Calculated properties

- AgF₂H (No. 166), (0001) biaxial strain, ε = +2%: rSCAN (remark: doubtful) hole effective mass (harmonic mean over directions) 5.054 m0
- Co₄FeIn₅ (No. 123): MACE-MPA-0 (machine-learned potential) V/N 15.5 Å³ per atom
- TiNbCo2Cu (Cmmm): optPBE-vdW D(E) averaged from about 0.4 eV below to about 0.4 eV above E_F 0.873 states/eV per atom
- LuFeGe2 (Cmcm), -4.5% biaxial strain in the (001) plane, other dimensions held: r2SCAN D(E) averaged from about 0.2 eV below to about 0.2 eV above E_F 0.710 states/eV per atom, E(ε) − E(0) 58.14 meV atom⁻¹, half-trace of the in-plane stress tensor (compression negative) -13.65 GPa
- Ga5Al2As3Sb4 (R3m): PET-OMat-S (machine-learned potential) frequency of the lowest Γ-point optical mode (negative values denote imaginary frequencies) 28.12 1/cm
- B11 AgTi (No. 129), +1.6% strain along [110], no Poisson relaxation: rev-vdW-DF2 D(E) averaged from about 0.2 eV below to about 0.2 eV above E_F 0.514 states/eV per atom
- FeMn₂Pd₂Pt (No. 99), +3% axial strain in the [110] direction: r²SCAN+rVV10 (remark: not the ground state) D(E) averaged from about 0.2 eV below to about 0.2 eV above E_F 0.484 states/eV per atom, near-E_F spin polarization -54.08 %, maximum atom-resolved spin moment 4.137 μB, E(ε) − E(0) 5.085 meV atom⁻¹, applied uniaxial stress (σ > 0 for tension) 2.670 GPa
- Ir₃Sn₄ (No. 12), -3.6% axial strain in the [100] direction: LDA D(E) averaged from about 0.2 eV below to about 0.2 eV above E_F 0.539 states/eV per atom